compound & space group & theory & remark & result \\
\hline
Ga₄SeS₃ & Pm & BLYP & doubtful: it includes the strain energy of another functional's geometry & energy relative to the ordered Cm structure -2.398 meV/atom \\
Ag₂Au₃In & C2 & optPBE-vdW & - & E_f -0.09 eV/atom \\